* wurtzite GaN (P63mc), In on Ga's site next to Mn on Ga's site, charge +1, spin 3/2, about C1 symmetry, nucleus: Ga with 4 N at 1.93 to 2.01 Å, 3.18 Å from the atom with the most spin: PBEsol on HSE06 geometries e²qQ/h for ⁶⁹Ga 17.1 MHz, Voronoi atomic spin population ρ 0.008 electrons
* cubic magnesium oxide (Fm$\bar{3}$m, no. 225), gallium–hydrogen complex ($\mathrm{Ga_{Mg}}$–$\mathrm{H_{i}}$), charge -1, spin 1/2, about C3v symmetry, nucleus: Ga with 1 H at 1.61 Å, part of the defect and with the most spin: PBEsol on HSE06 geometries (remark: this charge is never the stable one) e²qQ/h for ⁶⁹Ga -45.8 MHz, Voronoi atomic spin population ρ 0.343 electrons
* β-gallium oxide, carbon–sulfur complex (CO–SO), charge +1, spin 1/2, on the O site with 3 Ga at a mean 1.91 Å and the O site with 3 Ga at a mean 1.91 Å, about C1 symmetry, nucleus: Ga with 3 O at 1.80 to 1.82 Å and 1 S at 2.23 Å, 3.14 Å from the atom with the most spin: DD-PBE0 on HSE06 geometries (remark: this charge is never the stable one) e²qQ/h for ⁶⁹Ga 29.8 MHz, Voronoi atomic spin population ρ 0.009 electrons
* monoclinic IGZO (P2/m, no. 10), rhodium substitutional on gallium (RhGa), Ga and Zn ordered in rows, charge 0, spin 1, about Cs symmetry, nucleus: Ga with 5 O at 1.87 to 2.19 Å, 3.35 Å from the atom with the most spin, mean of 2 alike: HSE06 hybrid DFT e²qQ/h for ⁶⁹Ga 11.7 MHz, electric field gradient asymmetry parameter 0.47, Voronoi atomic spin population ρ 0.007 electrons, site-projected net spin of s character (PAW sphere) 0.002 electrons, PAW-sphere p spin population of the atom 0.003 electrons, integrated d spin density inside the atomic PAW sphere 0.003 electrons
* monoclinic zirconia (P2$_1$/c, no. 14), gallium substitutional on zirconium (GaZr), charge 0, spin 1/2, about C1 symmetry, nucleus: Ga with 6 O at 1.91 to 2.16 Å, part of the defect, 2.16 Å from the atom with the most spin: r2SCAN on HSE06 geometries (remark: a lower, rearranged state exists) e²qQ/h for ⁶⁹Ga 22.5 MHz, Voronoi atomic spin population ρ -0.007 electrons